Computed values

monoclinic zirconia in P21/c, no. 14, substitutional Cd on the Zr site, net spin moment: 1 μB for charge -1, 0 μB for charge -2; HISS (remark: one charge is never the lowest (negative U); such values missed their lab check); vertical photoluminescence energy for electron capture at charge -1 3.10 eV; vertical excitation energy from the defect level to the CBM, initial charge state -2 5.79 eV
β-Si3N4 in P63/m, interstitial Ta, net spin 3 μB at charge +2 and 2 μB at charge +1; r2SCAN (remark: such energies were too low in their lab check); vertical photoluminescence energy for electron capture at charge +2 1.92 eV; vertical excitation energy from the defect level to the CBM, initial charge state +1 3.17 eV; E_em^vert (h⁺ capture, initial q = +1) 1.82 eV; E_opt (vertical), hole photoionization to the valence band from charge +2 3.07 eV
α-alumina in R-3c, no. 167, substitutional Sn on the Al site, net spin moment: 1 μB for charge 0, 0 μB for charge -1; DD-r2SCAN (remark: one charge is never the lowest (negative U); such values missed their lab check); vertical photoluminescence energy for electron capture at charge 0 1.52 eV; vertical excitation energy from the defect level to the CBM, initial charge state -1 4.82 eV; E_em^vert (h⁺ capture, initial q = -1) 5.33 eV; E_opt (vertical), hole photoionization to the valence band from charge 0 8.63 eV
orthorhombic hafnium oxide in Pca21, no. 29, substitutional N on the O site, O site in a shell of 4 Hf, mean radius 2.18 Å, charge states +5 and +4 with net moments of 0 μB and 1 μB respectively, the +5 state being metastable; DD-r2SCAN (remark: it has rearranged away from the named sites; a lower electronic state was found; one charge is never the lowest (negative U); an unsure charge correction; a lower structure may be missing; such values missed their lab check); vertical photoluminescence energy for electron capture at charge +5 4.96 eV; E_opt (vertical), hole photoionization to the valence band from charge +5 1.92 eV
c-silicon, C substitutional paired with interstitial Co, net spin moment: 2 μB for charge +1, 1 μB for charge 0; r2SCAN (remark: the pair isn't bound at some charges; one charge would lose its carrier to a band; such energies were too low in their lab check); vertical photoluminescence energy for electron capture at charge +1 0.53 eV; E_opt (vertical), hole photoionization to the valence band from charge +1 0.24 eV